{"compound": "NaNbCl6", "space_group": "P21/c", "method": "r2SCAN+rVV10", "field gradient Vzz (Na) [×10²¹ V/m²]": 0.45, "field gradient's asymmetry (Na)": 0.75, "quadrupole coupling size (Na) [MHz]": 1.13, "highest NQR line (Na) [MHz]": 0.618, "field gradient Vzz (Nb) [×10²¹ V/m²]": 1.33, "field gradient's asymmetry (Nb)": 0.28}
{"compound": "tetragonal AlGe3Pd4Y2", "space_group": "No. 115", "method": "r2SCAN", "field gradient Vzz (Y) [×10²¹ V/m²]": -2.74, "field gradient's asymmetry (Y)": 0.97, "field gradient Vzz (Al) [×10²¹ V/m²]": -1.72, "field gradient's asymmetry (Al)": 0.00, "quadrupole coupling size (Al) [MHz]": 6.10, "highest NQR line (Al) [MHz]": 1.83}
{"compound": "Zr3Bi", "space_group": "P21/m", "method": "r2SCAN", "field gradient Vzz (Bi) [×10²¹ V/m²]": -17.1, "field gradient's asymmetry (Bi)": 0.91, "quadrupole coupling size (Bi) [MHz]": 174, "highest NQR line (Bi) [MHz]": 27.0}
{"compound": "hexagonal GeN2Sc4Si", "space_group": "No. 187", "method": "r2SCAN", "field gradient Vzz (N) [×10²¹ V/m²]": 0.26, "field gradient's asymmetry (N)": 0.00, "quadrupole coupling size (N) [MHz]": 0.127, "highest NQR line (N) [MHz]": 0.095}
{"compound": "trigonal BaCu2MgSi2", "space_group": "No. 164", "method": "r2SCAN", "field gradient Vzz (Si) [×10²¹ V/m²]": 2.47, "field gradient's asymmetry (Si)": 0.00}
{"compound": "monoclinic C15H8F5NO3", "space_group": "No. 4", "method": "r2SCAN+rVV10", "field gradient Vzz (N) [×10²¹ V/m²]": -11.9, "field gradient's asymmetry (N)": 0.96, "quadrupole coupling size (N) [MHz]": 5.86, "highest NQR line (N) [MHz]": 5.80}
{"compound": "rhombohedral B4Cd3O12Zn3", "space_group": "No. 146", "method": "r2SCAN", "field gradient Vzz (Cd) [×10²¹ V/m²]": 9.61, "field gradient's asymmetry (Cd)": 0.47, "field gradient Vzz (Zn) [×10²¹ V/m²]": 5.94, "field gradient's asymmetry (Zn)": 0.38, "quadrupole coupling size (Zn) [MHz]": 17.5, "highest NQR line (Zn) [MHz]": 5.12}
{"compound": "tetragonal CaIn5Mg", "space_group": "No. 123", "method": "r2SCAN", "field gradient Vzz (Ca) [×10²¹ V/m²]": -0.69, "field gradient's asymmetry (Ca)": 0.00, "quadrupole coupling size (Ca) [MHz]": 0.679, "highest NQR line (Ca) [MHz]": 0.145, "field gradient Vzz (Mg) [×10²¹ V/m²]": -0.20, "field gradient's asymmetry (Mg)": 0.00}
{"compound": "rhombohedral Cl3Cs8I3S", "space_group": "No. 166", "method": "r2SCAN+rVV10", "field gradient Vzz (S) [×10²¹ V/m²]": -0.111, "field gradient's asymmetry (S)": 0.00, "quadrupole coupling size (S) [MHz]": 0.187, "highest NQR line (S) [MHz]": 0.093, "field gradient Vzz (I) [×10²¹ V/m²]": -4.07, "field gradient's asymmetry (I)": 0.06}
{"compound": "Y8MnIn3", "space_group": "P63mc", "method": "r2SCAN", "field gradient Vzz (Mn) [×10²¹ V/m²]": 2.69, "field gradient's asymmetry (Mn)": 0.00, "quadrupole coupling size (Mn) [MHz]": 21.4, "highest NQR line (Mn) [MHz]": 6.43, "field gradient Vzz (In) [×10²¹ V/m²]": 3.94, "field gradient's asymmetry (In)": 0.33}
{"compound": "orthorhombic IrMgSn", "space_group": "No. 62", "method": "r2SCAN", "field gradient Vzz (Mg) [×10²¹ V/m²]": 3.13, "field gradient's asymmetry (Mg)": 0.63, "quadrupole coupling size (Mg) [MHz]": 15.1, "highest NQR line (Mg) [MHz]": 4.23, "field gradient Vzz (Sn) [×10²¹ V/m²]": 24.8, "field gradient's asymmetry (Sn)": 0.61}
{"compound": "hexagonal Al2CoTi6", "space_group": "No. 189", "method": "r2SCAN", "field gradient Vzz (Co) [×10²¹ V/m²]": 10.5, "field gradient's asymmetry (Co)": 0.05, "quadrupole coupling size (Co) [MHz]": 106, "highest NQR line (Co) [MHz]": 22.8, "field gradient Vzz (Al) [×10²¹ V/m²]": 2.84, "field gradient's asymmetry (Al)": 0.03}